Calculated properties

At the r²SCAN+rVV10 level, monoclinic Ba<sub>3</sub>Ge<sub>2</sub>Si<sub>2</sub>Te (No. 11) shows a density of 4.52 g/cm³, an energy above competing phases of 37 meV/atom and a cohesive energy of 4.28 eV/atom.

According to TASK, monoclinic Zr<sub>2</sub>MoO<sub>7</sub> (No. 14) has a calculated band gap of 3.18 eV.